Q: What does DFT-PBEsol give for HfPd$_{3}$Au$_{2}$ in Cmmm?
A: The average DOS within approximately ±0.2 eV of the Fermi level is 0.339 states/eV per atom, the isotropic shear modulus μ (Hill approximation) is 73.54 GPa, the VRH Young's modulus is 195.5 GPa, the isotropic Poisson ratio (VRH) is 0.329, the aggregate compressional wave velocity V$_{P}$ is 4.327 km s⁻¹ and the shear sound speed (polycrystalline) is 2.185 km s⁻¹.

Task: estimate the MS2 result for AlAs$_3$BIn in P3m1, no. 156.
Answer: calculated bandgap energy 0.00 eV